Simulation summary

one boron atom introduced into the amorphous Ti<sub>37</sub>Al<sub>27</sub>C<sub>36</sub> structure, lowest-energy site, averaged over cells by DFT-r2SCAN (remark: a most stable site has a host atom moved to another place, and a lower one may have been missed; a learned potential made the glass) → first-neighbour distance of B 1.57 Å, number of host atoms coordinating B 7.7
bare (111)-oriented Ir, band of the antisymmetric C-H stretch of CH3 bonded to Si (6 modes per cell) at the reacting site before the step Cl* + SiMe3* → SiMe3Cl (earlier: SiMe3Cl dissociates at its bond to Cl), cell area 1.0 nm² by DFT-PBEsol (remark: not checked against measurements) → IR intensity per cell with the field normal to the surface 18 km/mol